Computed values

orthorhombic PbZn3Se3Te (Pmm2, No. 25) by DFT-HSE06 -> energy of formation -0.63 eV per atom
trigonal CaCu2Se2 (P-3m1, No. 164) by DFT-HSE06 -> energy of formation -1.04 eV per atom
orthorhombic RuRh2Zn (Cmmm, No. 65) by RPA@r2SCAN (remark: doubtful: it includes the strain energy of another functional's geometry) -> energy of formation -0.08 eV per atom
triclinic AgAlGeSeS3 (P1, No. 1) by r2SCAN+D3(BJ) (remark: doubtful: it includes the strain energy of another functional's geometry) -> energy of formation -0.70 eV per atom